Calculated properties

Q: What does ωB97M-V/C-PCM//B3LYP-D4 give for the cleavage of the In–O bond by HCl in water for the InCl2(H2O)-OIn(OH)2(H2O) cluster model of In2O3 (3 further explicit waters, etchant at 1 mol/L, its parts already together, a path on which the metal first binds the new group) (remark: this method missed its lab check; the change with temperature is unreliable; the metal has fewer neighbors than in many solids, so may react far more easily than its film; the metal may hold too few waters; ωB97M-V's barriers on metals are below measured ones; forms with a further bridge, which can be much lower, were left out)?
A: The log10 of the Eyring rate per bond in s⁻¹ (80 °C, 1 mol/L of preassociated etchant) is 5.6.

Q: What does PBE0-D3(BJ)/SMD//B3LYP-D4 give for the aqueous oxidation of the Si-Ge bond of Si(GeH3)(OH)2-GeH3 (a cluster model of SiGe) by HO2⁻ (2 further explicit waters, etchant at 1 mol/L, multistep oxidation) (remark: this method missed its lab check; the change with temperature is unreliable; rough, as its top isn't a saddle; ωB97M-V's barriers for Ge and SiGe are far above those from measured etch rates)?
A: The log10 of the Eyring rate per bond in s⁻¹ (80 °C, 1 mol/L of etchant) is 7.5.

Task: estimate the PBE0-D3(BJ)/SMD//B3LYP-D4 result for hydrolytic Si–N scission by the acid H3O⁺(aq) in a Si(NH2)2(OH)-NHSiH3 cluster representing silicon nitride (2 further explicit waters, etchant at 1 mol/L, associative path) (remark: this method missed its lab check; the change with temperature is unreliable; probably overstates the barrier, as another protonated group would leave first; ωB97M-V's Si-N barriers are far below those from measured etch rates).
Answer: log10 of the Eyring rate per bond in s⁻¹ (80 °C, 1 mol/L of etchant) 4.4 and log10 of the Eyring rate per bond in s⁻¹ (160 °C, 1 mol/L of etchant) 5.7

Q: What does ωB97M-V/C-PCM//B3LYP-D4 give for the cleavage of the Ga–N bond by H3PO4 in water for the GaCl2(H2O)-NHGa(OH)2(H2O) cluster model of GaN (3 further explicit waters, etchant at 1 mol/L, a path on which the metal first binds the new group) (remark: this method missed its lab check; the change with temperature is unreliable; the metal has fewer neighbors than in many solids, so may react far more easily than its film; the metal may hold too few waters; ωB97M-V's barriers on metals are below measured ones; forms with a further bridge, which can be much lower, were left out)?
A: The log10 of the Eyring rate per bond in s⁻¹ (80 °C, 1 mol/L of etchant) is 5.5 and the log10 of the Eyring rate per bond in s⁻¹ (160 °C, 1 mol/L of etchant) is 5.0.

Q: What does LC-ωPBE-D3(BJ)/SMD//B3LYP-D4 give for the cleavage of the In–N bond by HCl in water for the InCl2(H2O)-NHIn(OH)2(H2O) cluster model of InN (3 further explicit waters, etchant at 1 mol/L, its parts already together, a path on which the metal first binds the new group) (remark: this method missed its lab check; the change with temperature is unreliable; the metal has fewer neighbors than in many solids, so may react far more easily than its film; the metal may hold too few waters; ωB97M-V's barriers on metals are below measured ones; forms with a further bridge, which can be much lower, were left out)?
A: The log10 of the Eyring rate per bond in s⁻¹ (80 °C, 1 mol/L of preassociated etchant) is 2.8.

Q: What does DLPNO-CCSD(T)/CBS//B3LYP-D4 plus ωB97M-V/SMD solvation give for the aqueous reaction between the OH⁻ anion and SiH(OH)2-H that breaks the Si–H bond (3 further explicit waters, etchant at 1 mol/L, associative path) (remark: this method missed its lab check; the change with temperature is unreliable)?
A: The log10 of the Eyring rate per bond in s⁻¹ (80 °C, 1 mol/L of etchant) is 4.8.

Task: estimate the PBE0-D3(BJ)/SMD//B3LYP-D4 result for the aqueous cleavage of the Sn-O bond of Sn(CH3)2(OH)-OSn(OH)2CH3 (a cluster model of a tin-oxo resist) by water (3 further explicit waters, in pure water, hydrolysis) (remark: this method missed its lab check; the change with temperature is unreliable; rough, as its top isn't a saddle; the metal has fewer neighbors than in many solids, so may react far more easily than its film; the metal may hold too few waters; ωB97M-V's barriers on metals are below measured ones; forms with a further bridge, which can be much lower, were left out).
Answer: log10 of the Eyring rate per bond in s⁻¹ (80 °C, in pure water) 8.6 and log10 of the Eyring rate per bond in s⁻¹ (160 °C, in pure water) 7.8

Task: estimate the ωB97M-V/C-PCM//B3LYP-D4 result for the wet-etch reaction in which NH2O⁻(aq) breaks the Si-Si bond of silicon native oxide modeled as a SiH(OSiH3)2-SiH3 cluster (3 further explicit waters, etchant at 1 mol/L, associative path) (remark: this method missed its lab check; the change with temperature is unreliable).
Answer: log10 of the Eyring rate per bond in s⁻¹ (80 °C, 1 mol/L of etchant) 7.4

Task: estimate the DLPNO-CCSD(T)/CBS//B3LYP-D4 plus ωB97M-V/SMD solvation result for the splitting of the Si–Si bond of the Si model cluster SiH3-SiH3 on reaction with the HF2⁻ anion under aqueous conditions (no further explicit waters, etchant at 1 mol/L, associative path) (remark: this method missed its lab check; the change with temperature is unreliable; B3LYP-D4 and ωB97M-V disagree, so the saddle may be misplaced; with so few waters the barrier may be far off).
Answer: log10 of the Eyring rate per bond in s⁻¹ (80 °C, 1 mol/L of etchant) 1.0

Q: What does PBE0-D3(BJ)/SMD//B3LYP-D4 give for the aqueous cleavage of the B-O bond of B(OH)2-OSi(OH)3 (a cluster model of borosilicate glass) by OH⁻ (1 further explicit water, etchant at 1 mol/L, associative path) (remark: this method missed its lab check; the change with temperature is unreliable; with so few waters the barrier may be far off)?
A: The log10 of the Eyring rate per bond in s⁻¹ (80 °C, 1 mol/L of etchant) is 5.3.

Q: What does PBE0-D3(BJ)/SMD//B3LYP-D4 give for aqueous Si-Br scission on post-halogen-etch Si (Si(SiH3)3-Br cluster) with F⁻ as the attacking species (no further explicit waters, etchant at 1 mol/L, direct path with no adduct) (remark: this method missed its lab check; the change with temperature is unreliable; rough, as its top isn't a saddle; with so few waters the barrier may be far off)?
A: The log10 of the Eyring rate per bond in s⁻¹ (80 °C, 1 mol/L of etchant) is 8.8.

Task: estimate the PBE0-D3(BJ)/SMD//B3LYP-D4 result for the aqueous cleavage of the Ti-N bond of Ti(OOH)(OH)2-NHTi(OH)3 (a cluster model of titanium nitride in peroxide) by OH⁻ (3 further explicit waters, etchant at 1 mol/L, hydrolysis) (remark: this method missed its lab check; the change with temperature is unreliable; the metal has fewer neighbors than in many solids, so may react far more easily than its film; the metal may hold too few waters; ωB97M-V's barriers on metals are below measured ones; forms with a further bridge, which can be much lower, were left out).
Answer: log10 of the Eyring rate per bond in s⁻¹ (80 °C, 1 mol/L of etchant) 11.0

Task: estimate the LC-ωPBE-D3(BJ)/SMD//B3LYP-D4 result for the aqueous cleavage of the Sn-O bond of Sn(OH)3-OGa(OH)2(H2O) (a cluster model of an oxide of In, Ga, Zn or Sn, such as IGZO or ITO) by HF with H3O⁺ (3 further explicit waters, etchant at 1 mol/L, its parts already together, a path on which the metal first binds the new group) (remark: this method missed its lab check; the metal has fewer neighbors than in many solids, so may react far more easily than its film; the metal may hold too few waters; ωB97M-V's barriers on metals are below measured ones; forms with a further bridge, which can be much lower, were left out).
Answer: log10 of the Eyring rate per bond in s⁻¹ (25 °C, 1 mol/L of preassociated etchant) 2.5

Task: estimate the PBE0-D3(BJ)/SMD//B3LYP-D4 result for NH3-promoted Si–C hydrolysis in water of Si(OH)F2-CH3 (a cluster model of low-k organosilicate glass) (3 further explicit waters, etchant at 1 mol/L, associative path) (remark: this method missed its lab check; the change with temperature is unreliable).
Answer: log10 of the Eyring rate per bond in s⁻¹ (80 °C, 1 mol/L of etchant) -10.0

Q: What does r2SCAN-D4/SMD//B3LYP-D4 give for the aqueous cleavage of the Si-O bond of SiF-O at a bridgehead of the cage Si(OSiH2O)3SiH (a cluster model of SiO2) by HF (3 further explicit waters, etchant at 1 mol/L, associative path) (remark: this method missed its lab check; the change with temperature is unreliable)?
A: The log10 of the Eyring rate per bond in s⁻¹ (80 °C, 1 mol/L of etchant) is 3.5.

Q: What does DLPNO-CCSD(T)/CBS//B3LYP-D4 plus ωB97M-V/SMD solvation give for the aqueous cleavage of the Si-C bond of SiF3-CH2F (a cluster model of a low-k film, as made or after a plasma) by acid hydrolysis with H3O⁺ (3 further explicit waters, etchant at 1 mol/L, associative path) (remark: this method missed its lab check; the change with temperature is unreliable; probably too high, as the hydronium must stay beside the bond)?
A: The log10 of the Eyring rate per bond in s⁻¹ (80 °C, 1 mol/L of etchant) is -16.2 and the log10 of the Eyring rate per bond in s⁻¹ (160 °C, 1 mol/L of etchant) is -12.9.

Task: estimate the ωB97M-V/C-PCM//B3LYP-D4 result for HF-mediated Si–O bond cleavage of Si(OH)3-OH in water (4 further explicit waters, etchant at 1 mol/L, associative path) (remark: this method missed its lab check; the change with temperature is unreliable).
Answer: log10 of the Eyring rate per bond in s⁻¹ (80 °C, 1 mol/L of etchant) 1.1

Task: estimate the DLPNO-CCSD(T)/CBS//B3LYP-D4 plus ωB97M-V/SMD solvation result for SiH(CH3)2-OSiH3 (a model compound for silanized oxides or low-k films) undergoing Si–O cleavage by HF2⁻ in aqueous medium (3 further explicit waters, etchant at 1 mol/L, associative path) (remark: this method missed its lab check; the change with temperature is unreliable).
Answer: log10 of the Eyring rate per bond in s⁻¹ (80 °C, 1 mol/L of etchant) -0.2